DFT results

Formula	Symmetry	Case	Method	Remark	Energy per atom referenced to the P42/mmc structure [meV/atom]
rock-salt zinc oxide	Fm-3m	input structure in space group C2/c	MACE-MPA-0 (machine-learned potential)	-	-151.0
palladium oxide (PdO)	P6$_{3}$mc	-	r²SCAN	doubtful: a missing or small moment may come from starting with too little spin, or none	567.4